Computed values

DFT-r2SCAN gives the orthorhombic Cr2C (111) surface (Pbcn) (top layer Cr, then Cr and Cr) a local moment on the chromium atoms nearest the surface of 2.75 μ_B. DFT-r2SCAN predicts that the (110) surface of GdFe4Al8 (I4/mmm) (ending in half a plane of Fe over 2 Al) has a local moment on the iron atoms nearest the surface of 2.76 μ_B and a local moment on the gadolinium atoms nearest the surface of 7.18 μ_B.